Calculated properties

| crystal | space group | case | method | remark | result |
|---|---|---|---|---|---|
| CaBi2 | Cmcm, no. 63 | (010) face, 8.4 Å thick layer | PET-OMAD-S (machine-learned potential) | - | surface energy γ 0.57 J m-2 |
| GeBi2Se4 | R3m, no. 160 | two-dimensional crystal, 1 ML | LAK | doubtful | CBM depth below vacuum 5.46 eV |
| Hf3Zr3N6S2O | Cm, no. 8 | - | GGA-PBEsol | - | cell volume per atom 13.2 Å³/atom |
| InBP2 | R3m, no. 160 | (11-20) face, 3.7 Å thick layer | GGA-PBE | - | valence band maximum below the vacuum level 5.36 eV |
| ordered Si0.625Ge0.375 | P-43m, no. 215 | - | DFT-LDA | - | elastic Debye temperature θD 501.8 K |
| phenacite-type Ge3N4 | - | neutral vacant N site (site 2 of 2), 28-atom host supercell | GGA-PBEsol | doubtful | total spin magnetic moment of the cell 0.485 μB; highest spin magnetic moment among all atomic sites 0.039 μB |
| Mn2TeSe | R-3m | - | GGA-PBEsol | - | lattice parameter along the a axis 3.857 Å; lattice parameter c 18.92 Å |
| AlAs | - | (10-10)-oriented slab, thickness of about 14 Å, with substitution of the outermost As by N | DFT-LDA | - | calculated minimum direct band gap 0.931 eV |